BiSnSe₃ (P2₁/m) | r2SCAN+rVV10 | resistivity times mean free path along worst axis: 125 ×10⁻¹⁶ Ω m²
Y₂Rh₃PtGe₄ (P4̄m2) | r2SCAN | resistivity times mean free path along worst axis: 51.6 ×10⁻¹⁶ Ω m²
Ba₃Zn₂In₂Ge₄ (P3̄m1) | r2SCAN | resistivity times mean free path along worst axis: 414 ×10⁻¹⁶ Ω m²
La₂Rh₄Ge₃ (Cmce) | r2SCAN | resistivity times mean free path along worst axis: 39.2 ×10⁻¹⁶ Ω m²